First-principles data

GGA-PBE predicts that zinc-blende hafnium monocarbide has a calculated smallest direct gap of 0.302 eV.